DFT results

K2Li2RhO4 (space group C2/m) / r2SCAN / formation energy: -1.54 eV per atom
lanthanum aluminum germanide LaAlGe2 (space group No. 164) / PBEsol / formation energy: -0.59 eV per atom
RuCo2Ni2Al5 (space group P4mm) / PBEsol / formation energy: -0.64 eV per atom
francium niobium fluoride FrNbF6 (space group No. 148) / r2SCAN / formation energy: -3.42 eV per atom
Rb2VF2Cl4 (space group C2/m) / PBEsol / formation energy: -2.09 eV per atom
barium niobium oxide BaNb2O6 (space group No. 55) / MACE-MPA-0+D3(BJ) (machine-learned potential) / formation energy: -2.96 eV per atom
intermetallic Sc5Pt4Zn (space group No. 123) / PET-OMat-S (machine-learned potential) / formation energy: -1.06 eV per atom
intermetallic Mg2CoSn (space group No. 194) / N12 (remark: doubtful: it includes the strain energy of another functional's geometry) / formation energy: -0.19 eV per atom
lanthanum manganese tin germanide LaMn6Sn4Ge2 (space group No. 191) / LDA (remark: doubtful: it includes the strain energy of another functional's geometry) / formation energy: -0.11 eV per atom
intermetallic Fe5Pt4Ni7 (space group No. 47) / PBEsol / formation energy: -0.15 eV per atom
rubidium telluride RbTe (space group No. 189) / vdW-DF2 / formation energy: -0.94 eV per atom
La3Cu4In4 (space group I-43m) / r2SCAN (remark: doubtful: it includes the strain energy of another functional's geometry) / formation energy: -0.38 eV per atom
CuFeCoSnGe (space group No. 51) / r2SCAN (remark: doubtful) / formation energy: 0.07 eV per atom
intermetallic RuIrCo4 (space group No. 38) / PBEsol / formation energy: 0.07 eV per atom
strontium zinc bismuth hydride SrZnBiH (space group No. 156) / LDA (remark: doubtful: it includes the strain energy of another functional's geometry) / formation energy: -0.58 eV per atom
TiMoN2 (space group P-3m1) / PBEsol / formation energy: -1.21 eV per atom
intermetallic YTi2Rh2 (space group No. 139) / PET-OMAD-S (machine-learned potential) / formation energy: -0.66 eV per atom
intermetallic Pt2Ni (space group No. 141) / PBEsol / formation energy: -0.05 eV per atom
ZnSe (space group R3m) / rMS-RPBEl (remark: doubtful: it includes the strain energy of another functional's geometry) / formation energy: -0.61 eV per atom; vs measured: ZnSe (F-43m): formation enthalpy -164.54 kJ/mol, or -0.85267 eV/atom (298 K)
intermetallic Fe2Ni5 (space group No. 12) / MACE-MPA-0 (machine-learned potential) / formation energy: -0.04 eV per atom
Mg2Cd3S4Te (space group No. 160) / HSE06 / formation energy: -0.96 eV per atom
Na2LiMoO3F3 (space group No. 146) / LDA / formation energy: -2.70 eV per atom
FeSN (space group Pmn21) / PBEsol / formation energy: -0.24 eV per atom
intermetallic Fe5Co3 (space group No. 139) / PET-OMat-S (machine-learned potential) / formation energy: -0.05 eV per atom